DFT results

Crystal; Space group; System; Functional; Electron affinity [eV]
LaYO3; R-3; (0001) surface, 10.2 Å film; PBEsol; 0.87
(100)-oriented Pb₇Se₆Te surface; C2/m; 13.6 Å thick; r2SCAN; 3.45
(001)-oriented LaAuS₂ surface; Pmma; 17.3 Å thick; MS1; 3.66
(110)-oriented SrScCuSSe₂ surface; Cmcm; 11.2 Å thick; MS-B86bl; 3.23
(010)-oriented SbAlTe₃ surface; P2₁/m; 6.1 Å thick; SCAN; 4.48
(010)-oriented RbInP surface; C2/m; 6.2 Å thick; PBEsol; 2.70
(100)-oriented orthorhombic YInO₃ surface; -; 5.8 Å thick; r2SCAN; 3.50
(112̄0)-oriented NaLiBe₂P₂ surface; P3̄m1; 5.5 Å thick; HSEsol; 3.12